- TiVB₄ [Immm]: HISS density of states within about 0.2 eV of the Fermi energy 0.219 states/eV per atom
- Sn₇C [Pmm2], [001] axis strained uniaxially by +1.5%: MVS density of states within about 0.2 eV of the Fermi energy 0.086 states/eV per atom
- Pd₄AuIn [C2/m], pressurized to 3 GPa: HSE06 density of states within about 0.2 eV of the Fermi energy 0.289 states/eV per atom
- LaNiCuGa [R3m], ε = +3% along [1-100], all other strain components zero: r²SCAN density of states within about 0.2 eV of the Fermi energy 0.675 states/eV per atom, Fermi-surface average of vF 3.986 10⁵ m/s, strain energy Es 7.831 meV/atom, tension-positive uniaxial stress 4.229 GPa
- TaWCo₆ [P4/mmm]: HSE12s+SOC density of states within about 0.2 eV of the Fermi energy 0.578 states/eV per atom
- CsCl-type PdAl: r²SCAN density of states within about 0.2 eV of the Fermi energy 0.301 states/eV per atom, Fermi-surface average of vF 10.94 10⁵ m/s, polycrystalline shear modulus in the Voigt-Reuss-Hill approximation 59.02 GPa, VRH-averaged elastic modulus E 158.9 GPa, C11 212.8 GPa, C12 152.5 GPa
- ScGa3Se2Te4 [R3m]: r2SCAN+rVV10 density of states within about 0.2 eV of the Fermi energy 0.309 states/eV per atom
- Ga₄PBiSb₂ [Pmm2]: PBEsol density of states within about 0.2 eV of the Fermi energy 0.039 states/eV per atom, polycrystalline shear modulus in the Voigt-Reuss-Hill approximation 31.23 GPa, VRH-averaged elastic modulus E 78.60 GPa, Poisson's ratio (Voigt–Reuss–Hill average) 0.258, aggregate compressional wave velocity VP 4.034 km/s, transverse sound velocity vt of the polycrystalline aggregate 2.303 km/s
- IrGe₂ [Pnnm]: LDA (VWN) density of states within about 0.2 eV of the Fermi energy 0.416 states/eV per atom
- LuY3Ag2 [P4/mmm]: HSEsol density of states within about 0.2 eV of the Fermi energy 0.829 states/eV per atom
- TaAu [P4/nmm]: BLYP (remark: doubtful: it relaxed to a cell whose proportions differ from the given one's by over 8%) density of states within about 0.2 eV of the Fermi energy 0.734 states/eV per atom, Fermi-surface average of vF 4.597 10⁵ m/s
- Be₂Pb₂P₃Sb [C2]: r²SCAN density of states within about 0.2 eV of the Fermi energy 0.045 states/eV per atom
- Ta₅Mo [Cmmm]: LAK density of states within about 0.2 eV of the Fermi energy 1.011 states/eV per atom
- NbMoPd [P4/nmm], -1% biaxial strain in the (001) plane: PBEsol+SOC density of states within about 0.2 eV of the Fermi energy 0.675 states/eV per atom
- TaTiSi [P-62m], lattice parameters set to ZrTiSi values: r2SCAN+rVV10 density of states within about 0.2 eV of the Fermi energy 0.848 states/eV per atom
- Ti₄C₅ [I4/m], lattice parameters set to Ti₄N₅ values: PBEsol density of states within about 0.2 eV of the Fermi energy 0.361 states/eV per atom
- SnGe₃Te₄ [P3m1]: rVV10 density of states within about 0.2 eV of the Fermi energy 0.101 states/eV per atom
- BaFe2C2 [I4/mmm], +3% biaxial strain in the (001) plane: SOGGA density of states within about 0.2 eV of the Fermi energy 0.496 states/eV per atom, strain energy Es 26.61 meV/atom, average of the two in-plane principal stresses (tension taken as positive) 10.50 GPa
- TaRu [P4/nmm], lattice parameters set to VRu values: LDA density of states within about 0.2 eV of the Fermi energy 0.651 states/eV per atom, Fermi-surface average of vF 4.428 10⁵ m/s
- Au₅In [P-6m2]: HSE06 density of states within about 0.2 eV of the Fermi energy 0.245 states/eV per atom
- WRuPtPd [Pmmm]: HSE06 density of states within about 0.2 eV of the Fermi energy 0.520 states/eV per atom, Fermi-surface average of vF 4.480 10⁵ m/s
- Au₂ZnGe [Fm-3m]: rev-vdW-DF2 density of states within about 0.2 eV of the Fermi energy 0.429 states/eV per atom, Fermi-surface average of vF 9.731 10⁵ m/s
- ScRuGa [P-62m]: HISS density of states within about 0.2 eV of the Fermi energy 0.310 states/eV per atom
- BaSn3Pd [I4mm]: r²SCAN density of states within about 0.2 eV of the Fermi energy 0.330 states/eV per atom, intraband plasma frequency ωp (isotropic average) 4.617 eV, ωp (basal plane) 4.972 eV, ωp ∥ c 3.809 eV, directionally averaged resistivity–mean free path product 19.41 10⁻¹⁶ Ω m², in-plane ρλ product 17.22 10⁻¹⁶ Ω m²